DFT results

Ga₂Se₃(0001) surface in P6₁22, #178, film thickness 9.6 Å
functional: HSE06@PBE
theoretical band gap: 2.1 eV
lab value: bulk Ga2Se3 (β, Cc): band gap 1.96 eV (300 K, indirect, electroabsorption)